Simulation summary

Task: estimate the PET-MAD-S 1.6+D3(BJ) (machine-learned potential) result for a nanosheet of SnSSe (under an in-plane biaxial strain of -1.2%) (remark: without LO-TO splitting).
Answer: top zone-centre optical mode 343 cm⁻¹

Q: What does DFT (PBE) give for W₆PtAl in #200 (+0.5% isotropic strain within the (001) plane)?
A: The density of states within about 0.2 eV of the Fermi energy is 0.436 states/eV per atom, the strain-induced change in total energy is 1.472 meV atom⁻¹ and the mean in-plane stress σ∥ (positive = tensile) is 3.063 GPa.

Q: What does DFT (PBEsol) give for Cd5SnS2Se4 in P3m1 (on the lattice of Cd5ZnS2Se4)?
A: The theoretical min. direct gap is 1.001 eV.

Task: estimate the PET-OMat-S (machine-learned potential) result for CdHg4S5 in P3m1.
Answer: volume per atom 26.8 Å3/atom

Q: What does DFT (PBE) give for ScCu₂AlO₄ in #164?
A: The softest optical mode frequency at q = 0 (negative if unstable) is 61.98 cm⁻¹.

Q: What does DFT (PBE) give for a nanosheet of CdPbO₂?
A: The ⟨dNN⟩ is 2.262 angstrom, the separation of the outermost nuclei along the surface normal is 1.704 angstrom, the cell length a is 4.261 angstrom and the mean distance d_avg of the 4 nearest atoms from the Cd site is 2.219 angstrom.

Task: estimate the DFT (PBEsol) result for MnFe in P4/nmm (+1.5% biaxial strain in the (001) plane, other dimensions held).
Answer: density of states within about 0.2 eV of the Fermi energy 1.348 states/eV per atom, mean Fermi speed 1.875 10⁵ m/s, near-EF spin polarization 50.32 %, largest local spin magnetic moment μ_spin 2.246 Bohr magnetons, strain-induced change in total energy 7.594 meV atom⁻¹ and mean in-plane stress σ∥ (positive = tensile) 7.376 GPa

Q: What does PET-MAD-S 1.6 (machine-learned potential) give for In₅PBiSb₃ in #160 (remark: without LO-TO splitting)?
A: The top zone-centre optical mode is 301 cm⁻¹.

Task: estimate the DFT (r2SCAN) result for half-Heusler MgCuSb.
Answer: density of states within about 0.2 eV of the Fermi energy 0.096 states/eV per atom

Q: What does HSE06@PBE give for Br₂Cl₃F₃ in #8 ((001)-plane biaxial strain: +2.25%, cell clamped out of plane)?
A: The theoretical band gap is 3.09 eV.

Q: What does DFT (PBEsol) give for YNbO₄ in #115 (at 2 gigapascals) (remark: doubtful)?
A: The hole effective mass mh* harmonically averaged over directions is 1.297 m_e.

Q: What does SCAN give for Sr₂WReO₆ in #225?
A: The density of states within about 0.2 eV of the Fermi energy is 0.319 states/eV per atom.

Task: estimate the MACE-MPA-0 (machine-learned potential) result for Ta₃NbN₄O₄ in #8.
Answer: E_form -1.96 eV per atom

Q: What does GFN1-xTB (tight binding) give for a sheet of MoSe2 (+1% biaxial strain in its plane)?
A: The softest optical mode frequency at q = 0 (negative if unstable) is 138.2 cm⁻¹.

Task: estimate the PBE0 result for Zn₄SSeTe₂ in #38.
Answer: theoretical min. direct gap 2.317 eV

Q: What does DFT (PBEsol) give for LaNiBN in #129?
A: The density of states within about 0.2 eV of the Fermi energy is 0.413 states/eV per atom.